DFT results

r²SCAN gives an In atom (bonded to 6 O at 2.09 to 2.48 Å) in amorphous In-Ga oxide (In:Ga = 2:1) (defect-free, quenched sample 8) (remark: such values missed their lab check, which had only other elements; a learned potential made the glass) a quadrupole coupling constant C_Q of ¹¹⁵In of 257 MHz and an EFG tensor asymmetry of 0.75. r²SCAN gives an In atom (bonded to 6 O; 2.59 Å from the defect) at an O vacancy (charge +2; the missing O was bonded to 3 In; nearest metals In at 2.3 Å, In at 2.3 Å, In at 2.6 Å, In at 3.0 Å and In at 3.5 Å) in In₂O₃ (amorphous) (remark: such values missed their lab check, which had only other elements; a learned potential made the glass; includes a lasting rearrangement of the glass) a quadrupole coupling constant C_Q of ¹¹⁵In of 206 MHz and an EFG tensor asymmetry of 0.70. LAK on r2SCAN geometries gives an In atom (bonded to 6 O; 3.46 Å from the defect) at an O vacancy holding one H (charge +1; as H on metal; the missing O was bonded to 4 In; nearest metals In at 2.0 Å, In at 2.3 Å, In at 2.5 Å, In at 2.9 Å and Zn at 3.4 Å) in a-InZnO (In:Zn = 5:1) (remark: such values missed their lab check, which had only other elements; a learned potential made the glass) a quadrupole coupling constant C_Q of ¹¹⁵In of -132 MHz. r²SCAN predicts that an In atom (bonded to 6 O at 2.09 to 2.42 Å) in a-InZnO (In:Zn = 2:1) (no defects, quench #3) (remark: such values missed their lab check, which had only other elements; a learned potential made the glass) has a quadrupole coupling constant C_Q of ¹¹⁵In of -204 MHz and an EFG tensor asymmetry of 0.75. LAK on r2SCAN geometries predicts that an In atom (bonded to 5 O; 3.67 Å from the defect) at an O vacancy holding one H (charge +1; as H on metal; the missing O was bonded to 2 In and 1 Ga; nearest metals Ga at 1.7 Å, In at 2.2 Å, In at 2.3 Å, In at 3.6 Å and In at 3.7 Å) in a-InGaO (In:Ga = 1:1) (remark: such values missed their lab check, which had only other elements; a learned potential made the glass) has a quadrupole coupling constant C_Q of ¹¹⁵In of -186 MHz. r²SCAN predicts that an In atom (bonded to 5 O; to 6 O without the defect; 2.46 Å from the defect) at an O vacancy with one H 3.6 Å away (charge -1; as H on metal; the missing O was bonded to 2 In, 1 Ga and 1 Zn; the metals nearest to the vacant site are Zn at 1.8 Å, In at 1.8 Å, Zn at 2.5 Å, In at 2.7 Å and In at 3.5 Å) in amorphous phase of In-Ga-Zn-O with 4:1:1 cation stoichiometry (remark: such values missed their lab check, which had only other elements; a learned potential made the glass; it may ionize in a larger cell; metals trap two of the electrons, and in HSE06 such forms are almost never as stable as charge +1) has a quadrupole coupling constant C_Q of ¹¹⁵In of 308 MHz and an EFG tensor asymmetry of 0.29. r²SCAN predicts that an In atom (bonded to 6 O at 2.13 to 2.35 Å) in a-InGaO (In:Ga = 3:1) (no defects, quench #8) (remark: such values missed their lab check, which had only other elements; a learned potential made the glass) has a quadrupole coupling constant C_Q of ¹¹⁵In of 144 MHz and an EFG tensor asymmetry of 0.44. HSE06 on r2SCAN geometries gives an In atom (bonded to 6 O at 2.03 to 2.35 Å) in amorphous In-Ga-Zn oxide (In:Ga:Zn = 5:1:6) (defect-free, quenched sample 5) (remark: such values missed their lab check, which had only other elements; a learned potential made the glass) a quadrupole coupling constant C_Q of ¹¹⁵In of -226 MHz. LAK on r2SCAN geometries predicts that an In atom (bonded to 6 O; 3.16 Å from the defect) at interstitial H (charge -1; as a hydroxyl; nearest metals Ga at 2.4 Å, In at 2.6 Å, In at 2.7 Å, In at 2.7 Å and In at 3.2 Å) in amorphous phase of In-Ga-Zn-O with 10:1:1 cation stoichiometry (remark: such values missed their lab check, which had only other elements; a learned potential made the glass; metals trap two of the electrons, and in HSE06 such forms are almost never as stable as charge +1; includes a lasting rearrangement of the glass) has a quadrupole coupling constant C_Q of ¹¹⁵In of -135 MHz. LAK on r2SCAN geometries predicts that an In atom (bonded to 6 O; 2.87 Å from the defect) at interstitial H (charge +1; as a hydroxyl; nearest metals Ga at 2.5 Å, In at 2.6 Å, Ga at 2.7 Å, In at 2.9 Å and Ga at 2.9 Å) in amorphous phase of In-Ga-Zn-O with 2:3:1 cation stoichiometry (remark: such values missed their lab check, which had only other elements; a learned potential made the glass) has a quadrupole coupling constant C_Q of ¹¹⁵In of 165 MHz. r²SCAN predicts that an In atom (bonded to 4 O; to 6 O without the defect; 2.84 Å from the defect) at interstitial H (charge +1; as a hydroxyl; nearest metals Ga at 2.5 Å, Ga at 2.5 Å, In at 2.8 Å, In at 2.8 Å and Ga at 3.2 Å) in InGaZnO₄ (amorphous) (remark: such values missed their lab check, which had only other elements; a learned potential made the glass; includes a lasting rearrangement of the glass) has a quadrupole coupling constant C_Q of ¹¹⁵In of -431 MHz and an EFG tensor asymmetry of 0.24. r²SCAN predicts that an In atom (bonded to 6 O; to 5 O without the defect; 2.58 Å from the defect) at interstitial H (charge -1; as a hydroxyl; nearest metals Ga at 2.4 Å, Ga at 2.4 Å, Ga at 2.5 Å, In at 2.6 Å and Ga at 2.8 Å) in amorphous In-Ga-Zn oxide (In:Ga:Zn = 1:4:1) (remark: such values missed their lab check, which had only other elements; a learned potential made the glass; metals trap two of the electrons, and in HSE06 such forms are almost never as stable as charge +1; includes a lasting rearrangement of the glass) has a quadrupole coupling constant C_Q of ¹¹⁵In of 184 MHz and an EFG tensor asymmetry of 0.47. r²SCAN predicts that an In atom (with a share of the trapped electrons; neighbours O at 2.11, 2.21 and 2.22 Å; nearest metal Zn at 2.61 Å; 2.76 Å from the defect) at interstitial H (charge -1; as a hydroxyl; nearest metals In at 2.5 Å, In at 2.6 Å, In at 2.8 Å, In at 2.9 Å and In at 3.3 Å) in a-InZnO (In:Zn = 1:2) (remark: such values missed their lab check, which had only other elements; a learned potential made the glass; metals trap two of the electrons, and in HSE06 such forms are almost never as stable as charge +1; includes a lasting rearrangement of the glass) has a quadrupole coupling constant C_Q of ¹¹⁵In of -426 MHz and an EFG tensor asymmetry of 0.37. r²SCAN predicts that an In atom (bonded to 5 O and 1 H; to 6 O without the defect; 2.04 Å from the defect) at an O vacancy holding one H (charge +1; as H on metal; the missing O was bonded to 4 In; nearest metals In at 2.0 Å, In at 2.0 Å, In at 2.3 Å, In at 3.6 Å and In at 3.6 Å) in amorphous phase of In-Ga-Zn-O with 5:1:3 cation stoichiometry (remark: such values missed their lab check, which had only other elements; a learned potential made the glass) has a quadrupole coupling constant C_Q of ¹¹⁵In of -173 MHz and an EFG tensor asymmetry of 0.70. LAK on r2SCAN geometries gives an In atom (bonded to 5 O; 2.73 Å from the defect) at an O vacancy (charge +2; the missing O was bonded to 1 In and 2 Zn; nearest metals Zn at 2.0 Å, Zn at 2.4 Å, In at 2.7 Å, Ga at 3.1 Å and Ga at 3.5 Å) in amorphous phase of In-Ga-Zn-O with 1:1:2 cation stoichiometry (remark: such values missed their lab check, which had only other elements; a learned potential made the glass) a quadrupole coupling constant C_Q of ¹¹⁵In of -403 MHz. HSE06 on r2SCAN geometries predicts that an In atom (bonded to 5 O at 2.08 to 2.18 Å) in amorphous In-Ga-Zn oxide (In:Ga:Zn = 3:2:1) (defect-free, quenched sample 3) (remark: such values missed their lab check, which had only other elements; a learned potential made the glass) has a quadrupole coupling constant C_Q of ¹¹⁵In of 162 MHz.